First-principles data

Crystal & Space group & Functional & Ge–neighbour distance averaged over the 12 closest atoms [Å] & Sn–neighbour distance averaged over the 12 closest atoms [Å] \\
\hline
Sn$_{3}$Ga$_{2}$Ti$_{4}$Ge$_{3}$ & Cm & r2SCAN & 2.978 & 3.002 \\